{"formula": "olivine LiFePO4", "xc": "HSE06", "calculated energy band gap [eV]": 4.1}
{"formula": "YGa2Al2", "sg": "I4/mmm", "xc": "r²SCAN", "spectral extent of optical hyperbolicity [eV]": 0.00, "mean imaginary dielectric constant ε₂ due to interband transitions at wavelengths of 800 to 2500 nm": 34}
{"formula": "chromium titanium oxide (Cr2TiO5)", "sg": "Cmcm", "xc": "r2SCAN+U", "hole effective mass along the a axis [m_e]": 0.52, "effective hole mass parallel to b [m_e]": 2.8, "mh* (∥ c) [m_e]": 4.1}
{"formula": "La-Ni-Cu compound La3Ni4Cu2", "sg": "C2/m", "xc": "r²SCAN", "electronic density of states at the Fermi level N(EF) [per eV per atom]": 0.64}
{"formula": "V2MoGe6", "sg": "C222", "xc": "r²SCAN", "average V Bader charge [e]": 0.96, "average Mo Bader charge [e]": 0.38, "average Ge Bader charge [e]": -0.38}
{"formula": "barium lanthanum boride (BaLaB12)", "sg": "Fm-3m", "xc": "r²SCAN", "Drude plasma energy ħΩ_p [eV]": 4.04, "square root of the mean-square Fermi velocity [×10⁵ m/s]": 9.18, "product of resistivity and mean free path [×10⁻¹⁶ Ω m²]": 28.0}
{"formula": "Pt-Cu-Ag compound PtCuAg", "sg": "I4mm", "xc": "r²SCAN", "electronic density of states at the Fermi level N(EF) [per eV per atom]": 0.35}
{"formula": "C2H8Br2Si2", "sg": "Pbca", "xc": "r2SCAN+rVV10", "splitting of the top two valence bands [eV]": 0.00}
{"formula": "Ta-Nb-Ru compound Ta5NbRu4", "sg": "C2/m", "xc": "r²SCAN", "Ta–Ru nearest-neighbor distance [angstrom]": 2.70, "Ta–Nb nearest-neighbor distance [angstrom]": 2.74}
{"formula": "CaLa2Mg", "sg": "P4mm", "xc": "r²SCAN", "formation energy from the elements [eV per atom]": 0.0}
{"formula": "V2CuGa", "sg": "Pmmm", "xc": "r²SCAN", "absolute value of eQV_zz/h at the copper nucleus [MHz]": 25.2, "frequency of the uppermost Cu NQR line [MHz]": 13.1, "electric field gradient Vzz at Ga [×10²¹ V/m²]": -7.58, "electric field gradient asymmetry η at the gallium nucleus": 0.55, "absolute value of eQV_zz/h at the gallium nucleus [MHz]": 31.4, "frequency of the uppermost Ga NQR line [MHz]": 16.5}
{"formula": "Zr-Pd-Ag compound Zr8Pd3Ag", "sg": "P4/mmm", "xc": "r²SCAN", "reflectance at a wavelength of 450 nm [%]": 61, "reflectance at a wavelength of 550 nm [%]": 61, "reflectance at a wavelength of 633 nm [%]": 63, "reflectance at a wavelength of 650 nm [%]": 64}